Simulation summary

[HSE06 on r2SCAN geometries] GaN (F-43m), S on N's site at the intrinsic stacking fault on (111), charge +1 (remark: not checked against measurements): dopant segregation energy at the site closest to the fault plane, taken from the side of the polar fault with the lower dopant energy, negative values meaning segregation is favored = 0.181 eV, dopant segregation energy at the most favorable site near the fault, taken from the side of the polar fault with the lower dopant energy, negative values meaning segregation is favored = -0.034 eV
[RPBE on r2SCAN geometries] Ru (P63/mmc), Sc on Ru's site at the coherent twin boundary on (10-11) (remark: not checked against measurements; the reference site may not be converged): ΔE_seg (smaller-volume site in the fault plane, negative = segregation favored) = 0.137 eV, segregation energy at the lowest-energy site near the fault (negative = bound) = -0.441 eV
[r2SCAN+rVV10 on rescaled rev-vdW-DF2 geometries] Ta substituting for one Si atom in the top layer of the Co/Si-terminated CoSi(100) surface (remark: the same calculation in rev-vdW-DF2 missed its lab check on pure metals; the slab may have a lower magnetic state): seg. energy (ref. like site at depth 4.4 Å, negative favors this site) = -0.28 eV
[PBEsol on r2SCAN geometries] SiC (F-43m), B on C's site at the intrinsic stacking fault on (111), charge -1 (remark: not checked against measurements): dopant segregation energy at the site closest to the fault plane, taken from the side of the polar fault with the lower dopant energy, negative values meaning segregation is favored = 0.061 eV, dopant segregation energy at the most favorable site near the fault, taken from the side of the polar fault with the lower dopant energy, negative values meaning segregation is favored = -0.033 eV
[PBEsol on r2SCAN geometries] copper (Fm-3m, cubic), Mn_Cu at the unstable stacking fault along the 1/6[11-2] slip path on (111) (remark: not checked against measurements): segregation energy at the site closest to the fault plane (negative = bound) = -0.011 eV
[RPBE on r2SCAN geometries] TiN (Fm-3m), Ni on Ti's site at the coherent twin boundary through the cations on (111) (remark: not checked against measurements; the reference site may not be converged; a lower structure may be missing): segregation energy at the site closest to the fault plane (negative = bound) = 0.109 eV
[PBEsol on r2SCAN geometries] platinum (Fm-3m, cubic), Pb substituting for Pt at the (111) coherent twin boundary (remark: not checked against measurements): segregation energy at the site closest to the fault plane (negative = bound) = -0.115 eV
[PBEsol on r2SCAN geometries] aluminium nitride (P6_3mc, hexagonal), S_N at the (0001) I2 stacking fault, charge state +1 (remark: not checked against measurements): dopant segregation energy at the site closest to the fault plane, taken from the side of the polar fault with the lower dopant energy, negative values meaning segregation is favored = 0.017 eV, dopant segregation energy at the most favorable site near the fault, taken from the side of the polar fault with the lower dopant energy, negative values meaning segregation is favored = -0.012 eV
[DFT (r2SCAN)] molybdenum (Im-3m, cubic), La_Mo at the unstable stacking fault along the 1/2[11-1] slip path on (112) (remark: not checked against measurements): segregation energy at the site closest to the fault plane (negative = bound) = -1.630 eV
[r2SCAN (VASP)] gallium monoarsenide (F-43m, cubic), Ti substituting for Ga at the (111) coherent twin boundary, rotational twin, defect charge q = +1 (remark: not checked against measurements; uncertain by about 0.005 eV from the potential step across the fault): dopant segregation energy at the site closest to the fault plane, taken from the side of the polar fault with the lower dopant energy, negative values meaning segregation is favored = -0.069 eV
[DFT (r2SCAN)] InAs (F-43m), Y on In's site at the antiphase boundary on (110), after sliding sideways from the ideal structure, charge 0 (remark: not checked against measurements; the reference site may not be converged): segregation energy at the site closest to the fault plane (negative = bound) = 0.817 eV, segregation energy at the lowest-energy site near the fault (negative = bound) = -0.079 eV
[DFT (r2SCAN)] Ag (Fm-3m), Sn on Ag's site at the top of the slip by 1/6[11-2] on (111) (remark: not checked against measurements): segregation energy at the site closest to the fault plane (negative = bound) = -0.044 eV, Δγ per 1% of sites (dilute random solution estimate) = -0.9 mJ/m²
[HSE06 on r2SCAN geometries (VASP)] InP (F-43m), Ge on P's site at the intrinsic stacking fault on (111), charge -1 (remark: not checked against measurements; uncertain by about 0.005 eV from the potential step across the fault): dopant segregation energy at the site closest to the fault plane, taken from the side of the polar fault with the lower dopant energy, negative values meaning segregation is favored = 0.027 eV, dopant segregation energy at the most favorable site near the fault, taken from the side of the polar fault with the lower dopant energy, negative values meaning segregation is favored = 0.005 eV
[r2SCAN+rVV10 on rescaled rev-vdW-DF2 geometries] single Sn dopant replacing a host atom 1.2 Å under the Rh(110) surface (remark: the same calculation in rev-vdW-DF2 missed its lab check on pure metals; reference state: run without spin, though it may be magnetic): seg. energy (ref. like site at depth 5.2 Å, negative favors this site) = -0.68 eV
[r2SCAN (VASP)] elemental silicon (Fd-3m, cubic), He_i at the (111) ESF, charge state 0 (remark: not checked against measurements): segregation energy E_seg for the most favourable site at or adjacent to the fault (negative for binding) = -0.345 eV
[RPBE on rescaled rev-vdW-DF2 geometries] Co in place of one Al atom in the top plane of the Al(111) surface (remark: the same calculation in rev-vdW-DF2 missed its lab check on pure metals; a lower magnetic state may have been missed; reference state: a lower magnetic state may have been missed): seg. energy (ref. like site at depth 4.7 Å, negative favors this site) = 0.27 eV
[PBEsol on r2SCAN geometries] Ir (Fm-3m), S on Ir's site at the intrinsic stacking fault on (111) (remark: not checked against measurements; a lower structure may be missing): segregation energy at the site closest to the fault plane (negative = bound) = -0.347 eV
[PBEsol on r2SCAN geometries] GaSb (F-43m), Ge on Ga's site at the intrinsic stacking fault on (111), charge +1 (remark: not checked against measurements): dopant segregation energy at the site closest to the fault plane, taken from the side of the polar fault with the lower dopant energy, negative values meaning segregation is favored = -0.005 eV, dopant segregation energy at the most favorable site near the fault, taken from the side of the polar fault with the lower dopant energy, negative values meaning segregation is favored = -0.006 eV
[HSE06 on r2SCAN geometries (VASP)] germanium (Fd-3m, cubic), argon interstitial at an intrinsic-type stacking fault with (111) fault plane, charge state 0 (remark: not checked against measurements): minimum segregation energy over the fault sites (E_seg < 0 when bound) = -1.403 eV
[PBEsol on r2SCAN geometries] nickel monoaluminide (Pm-3m, cubic), substitutional Ge on the Ni sublattice at an anti-phase boundary on (112), displacement vector 1/2[11-1] (remark: not checked against measurements; may be too low, as whole planes slid): segregation energy at the site closest to the fault plane (negative = bound) = -1.065 eV
[r2SCAN (VASP)] GaP (F-43m), B on Ga's site at the antiphase boundary on (110), after sliding sideways from the ideal structure, charge 0 (remark: not checked against measurements; the reference site may not be converged): segregation energy at the site closest to the fault plane (negative = bound) = -0.201 eV